DFT results

Compound & Case & Theory & Remark & Result \\
\hline
the aqueous cleavage of the Si-O bond of SiF3-OSi(OH)3 (a cluster model of SiO2) by water (helped by ethylenediamine) & 3 further explicit waters, etchant at 1 mol/L, associative path & r2SCAN-D4/SMD//B3LYP-D4 & this method missed its lab check & Gibbs energy ΔG at 25 °C of the third intermediate (an adduct) referenced to infinitely separated reactants -60.4 kJ mol⁻¹; free energy of the fourth transition state (Si–O bond breaking with hydrogen transfer) with respect to the isolated reactants at 25 °C -28.5 kJ mol⁻¹; Gibbs free energy of the product complex relative to the separated reactants at 25 °C -61.3 kJ mol⁻¹ \\
attack of two HF molecules in water that cleaves the Si–O bond of SiF$_{3}$-OSi(OH)$_{3}$ (a molecular model of SiO$_{2}$) & 3 further explicit waters, etchant at 1 mol/L, its parts already together, associative path & PBE0-D3(BJ)/SMD//B3LYP-D4 & this method missed its lab check & Gibbs energy ΔG at 25 °C of the third intermediate (an adduct) referenced to infinitely separated reactants -0.1 kJ mol⁻¹; ΔG(TS4) vs. separated reactants (Si–O cleavage, 25 °C) 7.3 kJ mol⁻¹; Gibbs free energy of the product complex relative to the separated reactants at 25 °C -9.6 kJ mol⁻¹ \\
aqueous-phase silicon–nitrogen bond hydrolysis assisted by H$_{3}$PO$_{4}$ in silicon nitride modeled as the Si(NH$_{2}$)$_{2}$F-NHSiH$_{3}$ cluster & 3 further explicit waters, etchant at 1 mol/L, associative path & r2SCAN-D4/SMD//B3LYP-D4 & this method missed its lab check & Gibbs energy ΔG at 25 °C of the third intermediate (an adduct) referenced to infinitely separated reactants -57.3 kJ mol⁻¹; Gibbs energy ΔG of the 2-fold H-transfer transition state TS4 referenced to the separate reactants at 25 °C -62.1 kJ mol⁻¹; ΔG(separated reactants → adduct Int4) at 25 °C -69.2 kJ mol⁻¹; relative Gibbs energy of transition state 5 (Si–O scission, 25 °C, separated reactants = 0) -5.5 kJ mol⁻¹; G$_{rel}$ of the 5th intermediate (adduct, T = 25 °C, referenced to separated reactants) -60.9 kJ mol⁻¹; Gibbs energy of the sixth transition state relative to the separated reactants (Si-O forms, 25 °C) -13.2 kJ/mol \\
aqueous cleavage of the Hf-O bond of Hf(OH)3-OAl(OH)2(H2O) (a cluster model of doped or mixed HfO2) by H2O2 (keeping its O-O bond) & 3 further explicit waters, etchant at 1 mol/L, a path on which the metal first binds the new group & ωB97M-V/SMD//B3LYP-D4 & this method missed its lab check; includes the metal's uptake of water; the metal may hold too few waters; forms with a further bridge, which can be much lower, were left out & relative Gibbs energy of IM3 (bond unbroken, new non-aqua ligand on the metal center, separated reactants = 0, 25 °C) -88.6 kJ mol⁻¹; ΔG(TS4) vs. separated reactants (Hf–O cleavage, 25 °C) -38.7 kJ mol⁻¹; Gibbs free energy of the product complex relative to the separated reactants at 25 °C -56.3 kJ mol⁻¹ \\
the aqueous cleavage of the Si-N bond of Si(OH)3-NHSiH3 (a cluster model of silicon nitride) by NH3 & 3 further explicit waters, etchant at 1 mol/L, associative path & LC-ωPBE-D3(BJ)/SMD//B3LYP-D4 & this method missed its lab check & Gibbs energy ΔG at 25 °C of the third intermediate (an adduct) referenced to infinitely separated reactants 45.6 kJ mol⁻¹; ΔG(TS4) vs. separated reactants (Si–N cleavage, 25 °C) 72.7 kJ mol⁻¹; Gibbs free energy of the product complex relative to the separated reactants at 25 °C 37.1 kJ mol⁻¹ \\
hydrolysis of Si(NH$_{2}$)$_{2}$(OH)-OSiH$_{3}$ (a SiON cluster model) at the Si-O bond by liquid water & 3 further explicit waters, in pure water, associative path & r2SCAN-D4/SMD//B3LYP-D4 & this method missed its lab check & Gibbs energy ΔG at 25 °C of the third intermediate (an adduct) referenced to infinitely separated reactants -32.4 kJ mol⁻¹; ΔG(TS4) vs. separated reactants (Si–O cleavage, 25 °C) 18.7 kJ mol⁻¹; Gibbs free energy of the product complex relative to the separated reactants at 25 °C -36.8 kJ mol⁻¹ \\
rupture of the Si–O linkage of Si(OH)F$_{2}$-OSiH$_{3}$ (a molecular model of SiO$_{2}$) in water on attack by HO$_{2}$⁻ (whose O–O linkage stays intact) & 3 further explicit waters, etchant at 1 mol/L, associative path & PBE0-D3(BJ)/SMD//B3LYP-D4 & this method missed its lab check & Gibbs energy ΔG at 25 °C of the third intermediate (an adduct) referenced to infinitely separated reactants 23.2 kJ mol⁻¹; ΔG(TS4) vs. separated reactants (Si–O cleavage, 25 °C) 24.8 kJ mol⁻¹; Gibbs free energy of the product complex relative to the separated reactants at 25 °C -22.8 kJ mol⁻¹ \\
Si–N bond-breaking reaction between HF and Si(NH$_{2}$)F$_{2}$-NH$_{2}$ (silicon nitride in the cluster approximation) under aqueous conditions & 3 further explicit waters, etchant at 1 mol/L, associative path & PBE0-D3(BJ)/SMD//B3LYP-D4 & this method missed its lab check & Gibbs energy ΔG at 25 °C of the third intermediate (an adduct) referenced to infinitely separated reactants -53.9 kJ mol⁻¹; G$_{rel}$ (TS4, Si-F formation, 25 °C, zero at separated reactants) -20.3 kJ mol⁻¹; ΔG(separated reactants → adduct Int4) at 25 °C -103.3 kJ mol⁻¹; relative Gibbs energy of transition state 5 (Si–N scission, 25 °C, separated reactants = 0) -50.0 kJ mol⁻¹; Gibbs free energy of the product complex relative to the separated reactants at 25 °C -73.3 kJ mol⁻¹ \\
the aqueous cleavage of the Ge-O bond of GeCl3-OGeH3 (a cluster model of GeO2) by OH⁻ & 3 further explicit waters, etchant at 1 mol/L, associative path & ωB97M-V/SMD//B3LYP-D4 & this method missed its lab check & Gibbs energy ΔG at 25 °C of the third intermediate (an adduct) referenced to infinitely separated reactants -53.3 kJ mol⁻¹; ΔG(TS4) vs. separated reactants (Ge–O cleavage, 25 °C) -39.4 kJ mol⁻¹; Gibbs free energy of the product complex relative to the separated reactants at 25 °C -59.2 kJ mol⁻¹ \\
bond-cleaving attack of HF, accompanied by H$_{3}$PO$_{4}$, on the Si–N bond of the Si3N4 cluster model SiF$_{3}$-NHSiH$_{3}$ in water & 3 further explicit waters, etchant at 1 mol/L, its parts already together, associative path & LC-ωPBE-D3(BJ)/SMD//B3LYP-D4 & this method missed its lab check & Gibbs energy ΔG at 25 °C of the third intermediate (an adduct) referenced to infinitely separated reactants -45.9 kJ mol⁻¹; Gibbs free energy of the product complex relative to the separated reactants at 25 °C -53.1 kJ mol⁻¹ \\
breaking of the Si-Ge bond in a cluster model of SiGe, SiH(GeH$_{3}$)(OH)-GeH$_{3}$, on reaction with HF$_{2}$⁻ in the aqueous phase & 3 further explicit waters, etchant at 1 mol/L, associative path & r2SCAN-D4/SMD//B3LYP-D4 & this method missed its lab check & INT3 free energy at 25 °C referenced to infinitely separated reactants (after bond scission, with a new group on the reaction center) 29.1 kJ mol⁻¹; Gibbs free energy of the product complex relative to the separated reactants at 25 °C -81.9 kJ mol⁻¹ \\
the aqueous cleavage of the Si-N bond of Si(OSiH3)2(NH2)-NHSiH3 (a cluster model of silicon oxynitride) by water (helped by H3PO4) & 3 further explicit waters, etchant at 1 mol/L, associative path & ωB97M-V/C-PCM//B3LYP-D4 & this method missed its lab check & Gibbs energy ΔG at 25 °C of the third intermediate (an adduct) referenced to infinitely separated reactants -6.2 kJ mol⁻¹; Gibbs energy ΔG of the 2-fold H-transfer transition state TS4 referenced to the separate reactants at 25 °C -0.3 kJ mol⁻¹; ΔG(separated reactants → adduct Int4) at 25 °C -17.0 kJ mol⁻¹; relative Gibbs energy of transition state 5 (Si–O scission, 25 °C, separated reactants = 0) 9.7 kJ mol⁻¹; G$_{rel}$ of the 5th intermediate (adduct, T = 25 °C, referenced to separated reactants) -12.2 kJ mol⁻¹; Gibbs energy of the sixth activated complex (Si-N cleavage) minus the summed Gibbs energies of the isolated reactants at 25 °C 12.2 kJ mol⁻¹ \\
Si–N bond-breaking reaction between NH$_{3}$ and Si(NHSiH$_{3}$)$_{2}$F-NHSiH$_{3}$ (silicon nitride in the cluster approximation) under aqueous conditions & 3 further explicit waters, etchant at 1 mol/L, associative path & r2SCAN-D4/SMD//B3LYP-D4 & this method missed its lab check & Gibbs energy ΔG at 25 °C of the third intermediate (an adduct) referenced to infinitely separated reactants 51.5 kJ mol⁻¹; ΔG(TS4) vs. separated reactants (Si–N cleavage, 25 °C) 63.3 kJ mol⁻¹; Gibbs free energy of the product complex relative to the separated reactants at 25 °C -1.3 kJ mol⁻¹ \\
aqueous cleavage of the In-O bond of In(OH)2(H2O)-OZn(OH)(H2O)2 (a cluster model of an oxide of In, Ga, Zn or Sn, such as IGZO or ITO) by H2O2 (keeping its O-O bond) & 3 further explicit waters, etchant at 1 mol/L, a path on which the metal first binds the new group & LC-ωPBE-D3(BJ)/SMD//B3LYP-D4 & this method missed its lab check; includes the metal's uptake of water; the metal may hold too few waters; forms with a further bridge, which can be much lower, were left out & relative Gibbs energy of IM3 (bond unbroken, new non-aqua ligand on the metal center, separated reactants = 0, 25 °C) 25.3 kJ mol⁻¹; ΔG(TS4) vs. separated reactants (In–O cleavage, 25 °C) 37.3 kJ mol⁻¹; Gibbs free energy of the product complex relative to the separated reactants at 25 °C 22.7 kJ mol⁻¹ \\
HF-aided aqueous reaction of water with the SiO$_{2}$ model cluster Si(OH)F$_{2}$-OSiH$_{3}$ that breaks the Si–O bond & 3 further explicit waters, etchant at 1 mol/L, associative path & PBE0-D3(BJ)/SMD//B3LYP-D4 & this method missed its lab check & Gibbs energy ΔG at 25 °C of the third intermediate (an adduct) referenced to infinitely separated reactants 51.3 kJ mol⁻¹; ΔG(TS4) vs. separated reactants (Si–O cleavage, 25 °C) 53.4 kJ mol⁻¹; Gibbs free energy of the product complex relative to the separated reactants at 25 °C 24.7 kJ mol⁻¹ \\
breaking of the Ti-O bond in a cluster model of TiO$_{2}$, Ti(OH)$_{3}$-OTi(OH)$_{3}$, on reaction with HF$_{2}$⁻ in the aqueous phase & 3 further explicit waters, etchant at 1 mol/L, a path on which the metal first binds the new group & ωB97M-V/SMD//B3LYP-D4 & this method missed its lab check; includes the metal's uptake of water; the metal may hold too few waters; forms with a further bridge, which can be much lower, were left out & relative Gibbs energy of IM3 (bond unbroken, new non-aqua ligand on the metal center, separated reactants = 0, 25 °C) -27.3 kJ mol⁻¹; ΔG(TS4) vs. separated reactants (Ti–O cleavage, 25 °C) -8.1 kJ mol⁻¹; Gibbs free energy of the product complex relative to the separated reactants at 25 °C -27.1 kJ mol⁻¹ \\
the aqueous cleavage of the Si-N bond of SiF3-NHSiH3 (a cluster model of silicon nitride) by NH2O⁻ & 3 further explicit waters, etchant at 1 mol/L, associative path & ωB97M-V/C-PCM//B3LYP-D4 & this method missed its lab check & Gibbs energy ΔG at 25 °C of the third intermediate (an adduct) referenced to infinitely separated reactants -44.4 kJ mol⁻¹; ΔG(separated reactants → adduct Int4) at 25 °C -58.0 kJ mol⁻¹; G$_{rel}$ of the 5th intermediate (adduct, T = 25 °C, referenced to separated reactants) -84.8 kJ mol⁻¹; Gibbs free energy of the product complex relative to the separated reactants at 25 °C -98.6 kJ mol⁻¹ \\
Al-O cleavage reaction in the wet etch of Al silicate by aqueous HF$_{2}$⁻ (model cluster Al(OH)$_{2}$(H$_{2}$O)-OSi(OH)$_{3}$) & 3 further explicit waters, etchant at 1 mol/L, a path on which the metal first binds the new group & r2SCAN-D4/SMD//B3LYP-D4 & this method missed its lab check; includes the metal's uptake of water; the metal may hold too few waters; forms with a further bridge, which can be much lower, were left out & relative Gibbs energy of IM3 (bond unbroken, new non-aqua ligand on the metal center, separated reactants = 0, 25 °C) -57.0 kJ mol⁻¹; Gibbs free energy of the product complex relative to the separated reactants at 25 °C -73.4 kJ mol⁻¹ \\
Si–O bond cleavage in SiF$_{3}$-OB(OH)$_{3}$⁻ (borosilicate glass cluster model) by HF in aqueous solution & 3 further explicit waters, etchant at 1 mol/L, associative path & ωB97M-V/SMD//B3LYP-D4 & this method missed its lab check & Gibbs energy ΔG at 25 °C of the third intermediate (an adduct) referenced to infinitely separated reactants -22.8 kJ mol⁻¹; ΔG(separated reactants → adduct Int4) at 25 °C -18.1 kJ mol⁻¹; relative Gibbs energy of transition state 5 (Si–O scission, 25 °C, separated reactants = 0) 0.5 kJ mol⁻¹; Gibbs free energy of the product complex relative to the separated reactants at 25 °C -16.5 kJ mol⁻¹ \\
aqueous cleavage of the B-N bond of B(OH)2-NHB(NH2)2 (a cluster model of boron nitride) by F⁻ & 3 further explicit waters, etchant at 1 mol/L, associative path & PBE0-D3(BJ)/SMD//B3LYP-D4 & this method missed its lab check & Gibbs energy ΔG at 25 °C of the third intermediate (an adduct) referenced to infinitely separated reactants 61.1 kJ mol⁻¹; ΔG(TS4) vs. separated reactants (B–N cleavage, 25 °C) 72.5 kJ mol⁻¹; Gibbs free energy of the product complex relative to the separated reactants at 25 °C 10.4 kJ mol⁻¹ \\
ethylenediamine-assisted hydrolysis of the Si–Si bond in the silicon cluster model Si(SiH$_{3}$)(OH)$_{2}$-SiH$_{3}$ in aqueous solution & 3 further explicit waters, etchant at 1 mol/L, associative path & r2SCAN-D4/SMD//B3LYP-D4 & this method missed its lab check & INT3 free energy at 25 °C referenced to infinitely separated reactants (after bond scission, with a new group on the reaction center) -9.4 kJ mol⁻¹; Gibbs free energy change at 25 °C from the separated reactants to transition state 4 (H-transfer step) -8.1 kJ mol⁻¹; Gibbs free energy of the product complex relative to the separated reactants at 25 °C -108.5 kJ mol⁻¹ \\
Si–N bond cleavage by F⁻ in the silicon nitride cluster model Si(NH$_{2}$)$_{2}$F-NHSiH$_{3}$ in aqueous solution & 4 further explicit waters, etchant at 1 mol/L, associative path & PBE0-D3(BJ)/SMD//B3LYP-D4 & this method missed its lab check & Gibbs energy ΔG at 25 °C of the third intermediate (an adduct) referenced to infinitely separated reactants 28.0 kJ mol⁻¹; ΔG(separated reactants → adduct Int4) at 25 °C 43.5 kJ mol⁻¹; relative Gibbs energy of transition state 5 (Si–N scission, 25 °C, separated reactants = 0) 58.0 kJ mol⁻¹; Gibbs free energy of the product complex relative to the separated reactants at 25 °C -18.2 kJ mol⁻¹ \\
Si–N bond-breaking reaction between HF and SiF$_{3}$-N(SiH$_{3}$)$_{2}$ (silicon nitride in the cluster approximation) under aqueous conditions & 3 further explicit waters, etchant at 1 mol/L, associative path & ωB97M-V/C-PCM//B3LYP-D4 & this method missed its lab check & Gibbs energy ΔG at 25 °C of the third intermediate (an adduct) referenced to infinitely separated reactants -26.7 kJ mol⁻¹; ΔG(TS4) vs. separated reactants (Si–N cleavage, 25 °C) -7.4 kJ mol⁻¹; Gibbs free energy of the product complex relative to the separated reactants at 25 °C -36.0 kJ mol⁻¹ \\
cleavage of the Zr–O bond by H$_{3}$PO$_{4}$ in water for the ZrF$_{3}$-OZr(OH)$_{3}$ cluster model of ZrO$_{2}$ & 3 further explicit waters, etchant at 1 mol/L, a path on which the metal first binds the new group & LC-ωPBE-D3(BJ)/SMD//B3LYP-D4 & this method missed its lab check; includes the metal's uptake of water; the metal may hold too few waters; forms with a further bridge, which can be much lower, were left out & relative Gibbs energy of IM3 (bond unbroken, new non-aqua ligand on the metal center, separated reactants = 0, 25 °C) -141.8 kJ mol⁻¹; ΔG(TS4) vs. separated reactants (Zr–O cleavage, 25 °C) -80.3 kJ mol⁻¹; Gibbs free energy of the product complex relative to the separated reactants at 25 °C -88.3 kJ mol⁻¹ \\
the aqueous cleavage of the Si-O bond of Si(OSiH3)(OH)2-OSiH3 (a cluster model of SiO2) by HF with H3O⁺ & 3 further explicit waters, etchant at 1 mol/L, its parts already together, associative path & PBE0-D3(BJ)/SMD//B3LYP-D4 & this method missed its lab check & Gibbs energy ΔG at 25 °C of the third intermediate (an adduct) referenced to infinitely separated reactants 42.3 kJ mol⁻¹; ΔG(TS4) vs. separated reactants (Si–O cleavage, 25 °C) 46.5 kJ mol⁻¹; Gibbs free energy of the product complex relative to the separated reactants at 25 °C 18.0 kJ mol⁻¹ \\
Si–N bond cleavage by F⁻ in the silicon nitride cluster model Si(NH$_{2}$)(OH)$_{2}$-NHSiH$_{3}$ in aqueous solution & 3 further explicit waters, etchant at 1 mol/L, associative path & DLPNO-CCSD(T)/CBS//B3LYP-D4 plus ωB97M-V/SMD solvation & this method missed its lab check & Gibbs energy ΔG at 25 °C of the third intermediate (an adduct) referenced to infinitely separated reactants 48.6 kJ mol⁻¹; Gibbs free energy of the product complex relative to the separated reactants at 25 °C 5.1 kJ mol⁻¹ \\
Si–N bond-breaking reaction between H$_{3}$PO$_{4}$ and Si(NH$_{2}$)$_{2}$F-NHSiH$_{3}$ (silicon nitride in the cluster approximation) under aqueous conditions & 3 further explicit waters, etchant at 1 mol/L, associative path & PBE0-D3(BJ)/SMD//B3LYP-D4 & this method missed its lab check & Gibbs energy ΔG at 25 °C of the third intermediate (an adduct) referenced to infinitely separated reactants -51.5 kJ mol⁻¹; Gibbs energy ΔG of the 3-fold H-transfer transition state TS4 referenced to the separate reactants at 25 °C -55.0 kJ mol⁻¹; ΔG(separated reactants → adduct Int4) at 25 °C -92.8 kJ mol⁻¹; relative Gibbs energy of transition state 5 (Si–N scission, 25 °C, separated reactants = 0) -65.3 kJ mol⁻¹; Gibbs free energy of the product complex relative to the separated reactants at 25 °C -93.3 kJ mol⁻¹ \\
breaking of the Si–N bond by aqueous H$_{3}$PO$_{4}$ in a Si(OSiH$_{3}$)(NH$_{2}$)$_{2}$-NHSiH$_{3}$ cluster representing silicon oxynitride & 3 further explicit waters, etchant at 1 mol/L, associative path & PBE0-D3(BJ)/SMD//B3LYP-D4 & this method missed its lab check & Gibbs energy ΔG at 25 °C of the third intermediate (an adduct) referenced to infinitely separated reactants -44.0 kJ mol⁻¹; Gibbs free energy change at 25 °C from the separated reactants to transition state 4 (H-transfer step) -20.6 kJ mol⁻¹; ΔG(separated reactants → adduct Int4) at 25 °C -58.9 kJ mol⁻¹; relative Gibbs energy of transition state 5 (Si–N scission, 25 °C, separated reactants = 0) -25.9 kJ mol⁻¹; Gibbs free energy of the product complex relative to the separated reactants at 25 °C -42.7 kJ mol⁻¹ \\
aqueous cleavage of the Si-N bond of Si(OH)3-NHSiH3 (a cluster model of silicon nitride) by HO2⁻ (keeping its O-O bond) & 3 further explicit waters, etchant at 1 mol/L, associative path & r2SCAN-D4/SMD//B3LYP-D4 & this method missed its lab check & Gibbs energy ΔG at 25 °C of the third intermediate (an adduct) referenced to infinitely separated reactants 12.8 kJ mol⁻¹; Gibbs free energy of the product complex relative to the separated reactants at 25 °C -32.8 kJ mol⁻¹ \\
Si–N bond cleavage by aqueous OH⁻ in the silicon nitride cluster model Si(NH$_{2}$)F$_{2}$-N(SiH$_{3}$)$_{2}$ & 3 further explicit waters, etchant at 1 mol/L, associative path & ωB97M-V/SMD//B3LYP-D4 & this method missed its lab check & Gibbs energy ΔG at 25 °C of the third intermediate (an adduct) referenced to infinitely separated reactants -59.9 kJ mol⁻¹; ΔG(separated reactants → adduct Int4) at 25 °C -0.8 kJ mol⁻¹; relative Gibbs energy of transition state 5 (Si–N scission, 25 °C, separated reactants = 0) 2.3 kJ mol⁻¹; Gibbs free energy of the product complex relative to the separated reactants at 25 °C -73.2 kJ mol⁻¹ \\
the aqueous cleavage of the Si-N bond of Si(SiH3)(NH2)2-NHSiH3 (a cluster model of silicon-rich nitride) by HF2⁻ & 3 further explicit waters, etchant at 1 mol/L, associative path & ωB97M-V/SMD//B3LYP-D4 & this method missed its lab check & Gibbs energy ΔG at 25 °C of the third intermediate (an adduct) referenced to infinitely separated reactants 23.2 kJ mol⁻¹; Gibbs free energy change at 25 °C from the separated reactants to transition state 4 (H-transfer step) 32.0 kJ mol⁻¹; ΔG(separated reactants → adduct Int4) at 25 °C 29.6 kJ mol⁻¹; relative Gibbs energy of transition state 5 (Si–N scission, 25 °C, separated reactants = 0) 33.8 kJ mol⁻¹; Gibbs free energy of the product complex relative to the separated reactants at 25 °C -42.3 kJ mol⁻¹ \\
H$_{3}$O⁺-mediated Si–N hydrolysis in the SiN_x cluster model Si(NH$_{2}$)$_{3}$-NHSiH$_{3}$ in aqueous acid & 3 further explicit waters, etchant at 1 mol/L, associative path & LC-ωPBE-D3(BJ)/SMD//B3LYP-D4 & this method missed its lab check & Gibbs energy ΔG at 25 °C of the third intermediate (an adduct) referenced to infinitely separated reactants -27.9 kJ mol⁻¹; Gibbs energy ΔG of the 3-fold H-transfer transition state TS4 referenced to the separate reactants at 25 °C -20.8 kJ mol⁻¹; ΔG(separated reactants → adduct Int4) at 25 °C -100.4 kJ mol⁻¹; G$_{rel}$ of the 5th intermediate (adduct, T = 25 °C, referenced to separated reactants) -60.0 kJ mol⁻¹; Gibbs energy of the sixth transition state relative to the separated reactants (H transfer, 25 °C) -57.6 kJ/mol; relative free energy ΔG of the adduct intermediate Int6 at 25 °C with the separated reactants taken as zero -69.2 kJ mol⁻¹ \\